Calculated properties

r2SCAN+SOC predicts that MnPd2In (Fm-3m) (+1.5% biaxial strain in the (001) plane, other dimensions held) has a magnetic moment of 1.12 μB/atom. MS1 gives MnIn (P6/mmm) (+2% uniaxial strain along [11-20]) a magnetic moment of 1.84 μB/atom. r2SCAN+rVV10 gives ScSbNi2O6 (R3) (-1.5% biaxial strain in the (11-20) plane) (remark: not the ground state) a magnetic moment of 0.40 μB/atom. DFT (PBEsol) predicts that NbFeIrNi (P2/m, #10) has a magnetic moment of 0.40 μB/atom. PBEsol+SOC predicts that Mn2Fe3 (C2/m, #12) has a magnetic moment of 1.53 μB/atom. AM05 predicts that CaVZnF6 (P312, #149) has a magnetic moment of 0.33 μB/atom. DFT-LDA predicts that Mn2CdZnO4 (I-42m, #121) (remark: not the ground state) has a magnetic moment of 1.23 μB/atom. HSEsol predicts that Pd3FeCu2 (P4/mmm, #123) has a magnetic moment of 0.70 μB/atom. mBJ gives Fr2MoAuI6 (Fm-3m, #225) a magnetic moment of 0.30 μB/atom. HSE06 hybrid DFT predicts that Cu2MnZrS4 (Fmm2, #42) has a magnetic moment of 0.00 μB/atom. DFT-LDA gives HfRh2Co (P4/mmm) (remark: doubtful: it relaxed to a cell whose proportions differ from the given one's by over 8%) a magnetic moment of 0.00 μB/atom. r2SCAN meta-GGA predicts that BeMn3Se4 (Cm, #8) has a magnetic moment of 0.00 μB/atom.